{"compound": "LiO2", "space_group": "Pbca, orthorhombic", "system": "(001) facet, 11.0 Å film", "method": "DFT-HSE06", "computed smallest direct gap [eV]": 2.140}
{"compound": "Mg2NiGa8", "space_group": "Cmmm, orthorhombic", "system": "substitutional Cd on the Ga site (site 2 of 3), 1 in 24", "method": "DFT-HSE06", "remark": "doubtful: it includes the strain energy of another functional's geometry", "substitution energy [eV]": 0.14}